[r2SCAN+SOC] SrZn2Sn2 (P21/m, #11): computed E_gap = 0.00 eV